When tetragonal Nb3W5 (No. 119) is calculated with DFT-PBEsol, the near-Fermi-level density of states (DOS, window half-width ≈ 0.2 eV) is 0.457 states/eV per atom, the Hill-averaged shear modulus GH is 113.4 GPa, the Young's modulus E in the Hill approximation is 298.5 GPa, the elastic stiffness constant C11 is 412.7 GPa, the elastic stiffness constant C12 is 219.3 GPa and the elastic stiffness constant C13 is 177.2 GPa.
We ran vdW-DF2 on tetragonal AgPt3Ru2 (No. 123) (at the lattice parameters of Ru2Ni3Ag) and found that its near-Fermi-level density of states (DOS, window half-width ≈ 0.2 eV) is 1.067 states/eV per atom.